First-principles data

formula & symmetry & system & functional & result \\
\hline
Au3Cu2Zn3 & P-62m, hexagonal & - & PBEsol & density of states within about 0.4 eV of the Fermi energy 0.299 states/eV per atom \\
Mg2ScNi9 & R-3m, rhombohedral & Li_{Mg} center, 1 in 6 & PBEsol & density of states within about 0.4 eV of the Fermi energy 1.062 states/eV per atom; near-EF spin polarization -7.73 %; net magnetic moment of the simulation cell (spin only) 2.619 Bohr magnetons; highest spin moment of any atom 0.120 Bohr magnetons \\